DFT results

formula, case, theory, remark, electron affinity (EA) [eV]
SbAlSe2Te, 2D sheet, GGA-PBEsol, doubtful, 4.31
ordered Sn0.5Ge0.5S, 2D sheet, GGA-PBE, -, 3.83